Calculated properties

Crystal	Symmetry	System	Functional	Remark	Result
SrLaAsS	R3m	neutral S interstitial, 28-atom cell, from the pure elements	DFT (LDA)	doubtful: it includes the strain energy of another functional's geometry	formation energy -0.2 eV
MgZrSb	-	(100) film, about 11 Å thick (on the ordered crystal's own axes), with In for the outermost Mg	DFT (r2SCAN)	-	work function 4.0 eV
Pd5Au2Ag	Pbam	Cd substituting for Ag, 1 in 4	r2SCAN+SOC	doubtful: it includes the strain energy of another functional's geometry	substitution energy -1.0 eV
ScGeO	P4/nmm, no. 129	Cl on the O site (Cl_O), on 1 of 8 sublattice sites	OFR2	-	density of states within about 0.4 eV of the Fermi level 0.208 states/eV per atom
Ru6NbHf5	Immm, no. 71	(001) surface plane, t_film = 6.8 Å	DFT-PBEsol	-	work function 4.4 eV
Mg7In2Ga	P3m1	neutral Mg vacancy (next to 4 In and 6 Mg), 70-atom cell, from the pure elements	BEEF-vdW	doubtful: it includes the strain energy of another functional's geometry	formation energy 0.1 eV
Ni2Zr2Sc	P4/mbm, no. 127	-	MS0	-	density of states within about 0.2 eV of the Fermi level 0.955 states/eV per atom
BaMnN3	Cmcm	(100) surface, 8.3 Å film	BEEF-vdW	doubtful: it includes the strain energy of another functional's geometry	surface energy 0.9 J/m²
Ti6CSb2	Fm-3m, no. 225	(111) surface plane, t_film = 14.3 Å	DFT-PBEsol	-	density of states within about 0.2 eV of the Fermi level 1.074 states/eV per atom
Cd7S4Se3	R3, no. 146	-	r2SCAN+rVV10	-	calculated widest gap near the Fermi level 0.280 eV; calculated gap between filled and empty levels 0.280 eV
WNbTa2S8	P3m1, no. 156	vanadium on the Ta site (site 2 of 2), on 1 of 6 sublattice sites	MGGAC	-	density of states within about 0.4 eV of the Fermi level 0.400 states/eV per atom; spin polarisation near the Fermi level -6.02 %; net spin moment of the cell 2.833 μB; largest spin moment on one atom 1.707 μB
NbTaScYO8	P2, no. 3	-	MACE-MPA-0 (machine-learned potential)	-	bulk modulus 137 GPa
GaPdNb	I4mm, no. 107	(110) surface plane, t_film = 8.2 Å	HISS	-	work function 4.3 eV
V5GaB2	I4/mcm	neutral B vacancy, 32-atom cell	SCAN+rVV10	-	density of states within about 0.4 eV of the Fermi level 0.670 states/eV per atom
NiPdPtFe	R3m, no. 160	(11-20) surface plane, t_film = 5.3 Å	DFT (r2SCAN)	-	density of states within about 0.2 eV of the Fermi level 0.776 states/eV per atom; spin polarisation near the Fermi level -66.56 %; largest spin moment on one atom 3.351 μB
Cd2SeTe	Pmn2_1, no. 31	-	DFT-PBEsol	-	formation energy -0.5 eV per atom